{"formula": "indium phosphide InP", "sg": "P6_3mc, no. 186", "case": "wurtzite, (0001)[1-100] shear, all other stress components relaxed", "xc": "RPBE", "remark": "not checked against measurements", "γ_eng at τ_peak [%]": 31.5}
{"formula": "Ni2Al3", "sg": "P-3m1", "case": "D513 structure, in shear on (11-20) along [0001], other stresses relaxed", "xc": "RPBE", "remark": "not checked against measurements; the indices depend on the axes' setting, which may be turned 180° about c from the usual one", "γ_eng at τ_peak [%]": 19.2}
{"formula": "Be", "sg": "P63/mmc", "case": "in shear on (10-10) along [-12-10], other stresses relaxed", "xc": "PBEsol", "remark": "not checked against measurements", "γ_eng at τ_peak [%]": 15.3}
{"formula": "Si3N4", "sg": "P31c", "case": "α-Si3N4-type structure, in shear on (11-20) along [0001], other stresses relaxed", "xc": "PBEsol", "remark": "not checked against measurements; the indices depend on the axes' setting, which may be turned 180° about c from the usual one", "γ_eng at τ_peak [%]": 28}
{"formula": "BAs", "sg": "F-43m", "case": "in shear on (111) along [1-10], other stresses relaxed", "xc": "RPBE", "remark": "not checked against measurements", "γ_eng at τ_peak [%]": 28}
{"formula": "CoAl intermetallic", "sg": "Pm-3m, no. 221", "case": "under (123)[-1-11] shear, all other stress components relaxed", "xc": "r²SCAN", "remark": "not checked against measurements", "γ_eng at τ_peak [%]": 28}
{"formula": "Pd2Al3 intermetallic", "sg": "P-3m1, no. 164", "case": "D5_13, shear on the (11-20) plane in the [0001] direction, remaining stresses relaxed to zero", "xc": "RPBE", "remark": "not checked against measurements; the indices depend on the axes' setting, which may be turned 180° about c from the usual one", "γ_eng at τ_peak [%]": 16.4}
{"formula": "titanium oxide TiO2", "sg": "P4_2/mnm, no. 136", "case": "rutile-type structure, shear on (010) along [001], other stresses relaxed", "xc": "r²SCAN", "remark": "not checked against measurements; in r2SCAN an instability sets in before the peak", "γ_eng at τ_peak [%]": 33.4}
{"formula": "ZrS2", "sg": "P-3m1", "case": "1T polytype, in shear on (0001) along [-1100], other stresses relaxed", "xc": "r2SCAN+rVV10", "remark": "not checked against measurements; the indices depend on the axes' setting, which may be turned 180° about c from the usual one", "γ_eng at τ_peak [%]": 12.2}
{"formula": "SiC", "sg": "F-43m, no. 216", "case": "under (001)[100] shear, all other stress components relaxed", "xc": "r²SCAN", "remark": "not checked against measurements; the crystal gives way abruptly", "γ_eng at τ_peak [%]": 35.9}
{"formula": "tantalum silicide TaSi2", "sg": "P6_222, no. 180", "case": "C40 structure, (0001)[-12-10] shear, all other stress components relaxed", "xc": "RPBE", "remark": "not checked against measurements", "γ_eng at τ_peak [%]": 19.2}
{"formula": "zinc telluride ZnTe", "sg": "F-43m, no. 216", "case": "under (111)[-1-12] shear, all other stress components relaxed", "xc": "r²SCAN", "remark": "not checked against measurements", "γ_eng at τ_peak [%]": 31.5}
{"formula": "ZrAl3 intermetallic", "sg": "I4/mmm, no. 139", "case": "D0₂₃ structure, (001)[010] shear, all other stresses relaxed", "xc": "RPBE", "remark": "not checked against measurements", "γ_eng at τ_peak [%]": 22.8}
{"formula": "hafnium nitride HfN", "sg": "Fm-3m, no. 225", "case": "under (110)[1-10] shear, all other stress components relaxed", "xc": "PBEsol", "remark": "not checked against measurements; in r2SCAN an instability sets in before the peak", "γ_eng at τ_peak [%]": 16.3}
{"formula": "titanium aluminum carbide Ti2AlC", "sg": "P6_3/mmc, no. 194", "case": "MAX phase, (10-10)[-12-10] shear, other stresses relaxed", "xc": "RPBE", "remark": "not checked against measurements", "γ_eng at τ_peak [%]": 21}
{"formula": "rhodium silicide Rh2Si", "sg": "Pnma, no. 62", "case": "Co2Si structure with b < a < c, sheared on the (010) plane in the [001] direction, remaining stresses relaxed to zero", "xc": "RPBE", "remark": "not checked against measurements; the functionals may not fail in the same way; the crystal gives way abruptly", "γ_eng at τ_peak [%]": 24.5}
{"formula": "TaAl3 intermetallic", "sg": "I4/mmm, no. 139", "case": "tI8 D0₂₂, shear loading on (001) toward [110], all other stresses relaxed", "xc": "r²SCAN", "remark": "not checked against measurements; in r2SCAN an instability sets in before the peak", "γ_eng at τ_peak [%]": 24.5}
{"formula": "Zr", "sg": "P63/mmc", "case": "in shear on (0001) along [2-1-10], other stresses relaxed", "xc": "RPBE", "remark": "not checked against measurements", "γ_eng at τ_peak [%]": 16.1}